DFT results

Mo2Ru (No. 139), in the unit cell of Ta2Ru by WC+SOC -> average DOS within approximately ±0.2 eV of the Fermi level 1.371 states/eV per atom, ⟨v_F⟩ 3.706 10⁵ m/s
potassium selenate (No. 139), in the unit cell of K2TeO4 by TM -> average DOS within approximately ±0.2 eV of the Fermi level 0.246 states/eV per atom